First-principles data

ZnFr$_2$F$_5$ in P4/mmm, under uniaxial strain of -1% in the [110] direction / DFT (r2SCAN) (remark: without LO-TO splitting) / highest phonon wavenumber at q = 0 (without LO–TO splitting): 474 cm⁻¹
TaYAs in I4/mmm, +1.5% (001) biaxial strain / PET-OMAD-S (machine-learned potential) (remark: without LO-TO splitting) / highest phonon wavenumber at q = 0 (without LO–TO splitting): 205 cm⁻¹
FePbF6 in Fm-3m / PET-OMat-S (machine-learned potential) (remark: without LO-TO splitting) / highest phonon wavenumber at q = 0 (without LO–TO splitting): 465 cm⁻¹
AlInCu$_2$Se$_4$ in I$\bar{4}$2m / PET-OMat-S (machine-learned potential) (remark: without LO-TO splitting) / highest phonon wavenumber at q = 0 (without LO–TO splitting): 351 cm⁻¹
AlIn$_4$P$_4$Sb in Imm2 / PET-OMAD-S (machine-learned potential) (remark: without LO-TO splitting) / highest phonon wavenumber at q = 0 (without LO–TO splitting): 389 cm⁻¹
MoLi$_2$Br$_6$ in R$\bar{3}$ / rVV10 (remark: without LO-TO splitting) / highest phonon wavenumber at q = 0 (without LO–TO splitting): 272 cm⁻¹
Zn$_5$STe$_4$ in Imm2 / DFT-PBEsol (remark: without LO-TO splitting) / highest phonon wavenumber at q = 0 (without LO–TO splitting): 297 cm⁻¹
Cu$_8$Ru$_3$Ni in P$\bar{3}$m1 / PET-OMat-S (machine-learned potential) (remark: without LO-TO splitting) / highest phonon wavenumber at q = 0 (without LO–TO splitting): 245 cm⁻¹
MnCoNiMg in F-43m / DFT-PBEsol (remark: without LO-TO splitting) / highest phonon wavenumber at q = 0 (without LO–TO splitting): 357 cm⁻¹
SrMgAg2In2 in P-3m1 / hybrid DFT (HSE06) (remark: without LO-TO splitting) / highest phonon wavenumber at q = 0 (without LO–TO splitting): 178 cm⁻¹
Cd2HgBe2S5 in R3m / DFT-PBEsol (remark: without LO-TO splitting) / highest phonon wavenumber at q = 0 (without LO–TO splitting): 624 cm⁻¹
MnCo in Pm-3m, +1.2% biaxial strain in the (110) plane / DFT (r2SCAN) (remark: without LO-TO splitting) / highest phonon wavenumber at q = 0 (without LO–TO splitting): 280 cm⁻¹